First-principles data

1. InGaZnO4 in the amorphous state, Zn atom (bonded to 4 O; 3.72 Å from the defect) at an O vacancy (charge 0; the missing O was bonded to 1 In, 1 Ga and 1 Zn; nearest metals Ga at 1.7 Å, Zn at 1.8 Å, In at 2.4 Å, Zn at 3.2 Å and In at 3.4 Å): r2SCAN meta-GGA (remark: not checked against measurements; a learned potential made the glass; with the core hole its sign may differ) initial-state ΔBE(Zn 1s) vs. the Zn mean in the defect-free film 0.03 eV, ΔE_B(Zn 1s, initial state) with respect to the same site in the defect-free cell -0.04 eV